Calculated properties

Q: What does r2SCAN give for ZnPdSrGe₂ (100) (I-4m2) (6.4 Å thin film)?
A: The work function Φ is 3.83 eV.

Q: What does PBEsol give for Li substituting for Co in PtCoO2 (R-3m) (1 in 7)?
A: The density of states within about 0.4 eV of the Fermi energy is 0.576 states/eV per atom.

Q: What does r2SCAN give for LiCs₂Sb (010) (Cmcm) (17.5 Å thin film)?
A: The calculated VBM–CBM gap is 0.59 eV.

Task: estimate the r2SCAN result for the (110) surface of Mn2Fe3Pd3Ni2 (P4mm) (5.7 Å film) (remark: not the ground state).
Answer: density of states within about 0.2 eV of the Fermi energy 0.521 states/eV per atom and largest on-site spin moment 4.469 μ_B

Task: estimate the LDA result for a neutral Ga vacancy in Ga₂ZnAgSc₄ (R-3m) (32 atoms per supercell).
Answer: density of states within about 0.4 eV of the Fermi energy 0.888 states/eV per atom

Q: What does r2SCAN give for GaVHf (100) (P4/nmm) (7.4 Å thin film)?
A: The surface energy σ is 2.39 J m⁻².

Q: What does PET-OMat-S (machine-learned potential) give for a neutral S vacancy (site 1 of 6) in Zn₅Cd₂S₆Se (R3m) (supercell size: 42 atoms, reference: pure elements)?
A: The formation energy is 3.64 eV.

Q: What does MACE-MPA-0 (machine-learned potential) give for Cr5Co (Cmmm)?
A: The bulk modulus B is 171 GPa.

Q: What does r2SCAN+rVV10 give for a Pt dopant on a Ni site (site 2 of 3) in Ni₉Hf₂Ca (C2/m) (substitution level 1/27)?
A: The density of states within about 0.4 eV of the Fermi energy is 0.856 states/eV per atom, the degree of spin polarisation around E_F is -25.90 % and the largest on-site spin moment is 0.328 μ_B.

Task: estimate the r2SCAN+rVV10 result for Li substituting for Mg (site 2 of 2) in Mg2ZnSn5O8 (Pmm2) (1 in 4).
Answer: substitutional energy 1.02 eV

Task: estimate the PBEsol0 result for Cd₄SeSTe₂ (Pm) (remark: doubtful: it includes the strain energy of another functional's geometry).
Answer: E_mix (ref. Cd₂SeTe and Cd₂STe, both R3m) 0.137 meV/atom

Task: estimate the PET-OMAD-S (machine-learned potential) result for Pb₈Sc₅Zr₃ (Cm).
Answer: formation enthalpy -0.30 eV atom⁻¹

Task: estimate the r2SCAN+rVV10 result for Ag substituting for Pb in PbCdZn2Se4 (I-4) (1 in 4) (remark: doubtful: the moment doesn't fit the electron count, so bands are partly filled on this k-mesh).
Answer: net magnetic moment of the simulation cell (spin only) 0.764 μ_B and largest on-site spin moment 0.072 μ_B

Task: estimate the r2SCAN+D3(BJ) result for an atomically thin sheet of Zr₂S₃Se (C2/m) (number of layers: 1).
Answer: cleavage energy 0.31 J m⁻²

Q: What does PBEsol give for a Cd dopant on an Al site (5-fold site) in Al₄Ba (I4/mmm) (-1.5% biaxial strain in the (001) plane, 1/20 doping)?
A: The cell parameter a is 4.442 Å, the unit-cell parameter c is 11.47 Å, the ⟨d⟩ from the doped site to its 5 NNs is 2.734 Å and the lattice volume change on a per-atom basis is 0.915 %.

Task: estimate the MACE-MPA-0 (machine-learned potential) result for GdBaO₃ (10-10) (R-3c) (7.1 Å thin film).
Answer: surface energy σ 0.98 J m⁻²

Task: estimate the HSEsol result for Al₅Si (P31m).
Answer: density of states within about 0.4 eV of the Fermi energy 0.377 states/eV per atom

Q: What does r2SCAN give for a Ga dopant on an As site in Co₄HfAs₂ (P4₂/mnm) (substitution level 1/8)?
A: The density of states within about 0.4 eV of the Fermi energy is 0.608 states/eV per atom, the degree of spin polarisation around E_F is -37.34 %, the net magnetic moment of the simulation cell (spin only) is 22.67 μ_B and the largest on-site spin moment is 1.547 μ_B.

Task: estimate the PBEsol result for a Pt dopant on a Cd site in černýite (SnCdCu₂S₄) (substitution level 1/4) (remark: doubtful: the moment doesn't fit the electron count, so bands are partly filled on this k-mesh).
Answer: net magnetic moment of the simulation cell (spin only) 0.667 μ_B and largest on-site spin moment 0.159 μ_B

Task: estimate the PBEsol result for Ni₂SrSi₂ (101) (I4/mmm) (3.7 Å thin film).
Answer: surface energy σ 1.40 J m⁻²

Task: estimate the r2SCAN result for IrCuIn4 (Fmmm).
Answer: cell parameter a 9.342 Å, lattice parameter b 9.342 Å and unit-cell parameter c 11.02 Å

Q: What does r2SCAN give for PdCo₈ (I4/mmm)?
A: The density of states within about 0.4 eV of the Fermi energy is 0.781 states/eV per atom, the degree of spin polarisation around E_F is -68.82 % and the largest on-site spin moment is 1.980 μ_B.

Task: estimate the r2SCAN result for Ni₃Sr₂ (10-10) (P-3m1) (10.5 Å thin film).
Answer: mean nearest-neighbor separation 2.503 Å, film thickness (nucleus to nucleus) 9.221 Å and minimum interatomic distance 2.333 Å

Task: estimate the PBEsol+DMFT result for a Nb dopant on a Mg site in NaCl-type MgSe (substitution level 1/16).
Answer: largest long-lived d-shell local moment in the paramagnetic state 2.806 μ_B and largest instantaneous d-shell magnetic moment 2.981 μ_B

Q: What does HISS give for Pd₃Co₅ (11-20) (P3m1) (6.5 Å thin film) (remark: doubtful: the run may have ended in a false, metastable or unconverged electronic or spin state)?
A: The total magnetic moment per atom is 1.38 μB/atom.

Q: What does HSE06 give for Zn₅S₂SeTe₂ (010) (Cm) (4.0 Å thin film)?
A: The calculated VBM–CBM gap is 3.56 eV.

Task: estimate the optB88-vdW result for Mo₂TaC (11-20) (P6₃/mmc) (7.5 Å thin film) (remark: doubtful: it includes the strain energy of another functional's geometry).
Answer: surface energy σ 2.83 J m⁻²

Task: estimate the HSE12s result for NiCaSi₃ (I4mm).
Answer: calculated VBM–CBM gap 0.00 eV

Q: What does r2SCAN give for an In dopant on a Fe site (15-fold site) in xifengite (Fe₅Si₃) (substitution level 1/20)?
A: The cell parameter a is 6.750 Å, the unit-cell parameter c is 4.675 Å, the ⟨d⟩ from the doped site to its 15 NNs is 2.800 Å and the lattice volume change on a per-atom basis is 1.979 %.

Q: What does LDA give for a neutral Ge vacancy in Ag3GeS4 (Pmn21) (32-atom cell)?
A: The density of states within about 0.4 eV of the Fermi energy is 0.459 states/eV per atom.

Task: estimate the PBEsol+U result for a P dopant on a Ni site in NiBaO₃ (P6₃mc) (25% P doping).
Answer: net magnetic moment of the simulation cell (spin only) 1.001 μ_B and largest on-site spin moment 1.242 μ_B

Task: estimate the HSE06 result for a Cu dopant on an Ag site (4-fold site) in Ag₅CaF₈ (I-4) (substitution level 1/10) (remark: doubtful: the cells may be in different spin or electronic states, so their differences needn't come from the stated change).
Answer: substitutional energy -3.08 eV